Formula; Case; Functional; Remark; I Bader charge (ground state) [e]; Final-state partial charge on I from Bader analysis, including the charge of the core hole [e]; Adsorbate's uptake of Bader electrons in response to core ionisation (overstates the charge transfer)
Si₀.₅Ge₀.₅(100)-(2×1) with the dangling bond of every dimer atom saturated by one Cl; I atom (bonded to Ge of the surface) of reacted SiH2I2 (split into ClH2ISi (with Cl from the slab, with no bond to the surface) and I (on Ge)), surface concentration Γ = 0.82 nm⁻²; r²SCAN on r²SCAN+rVV10 geometries; "one random arrangement of the alloy; other products may be lower"; -0.25; 0.22; 0.49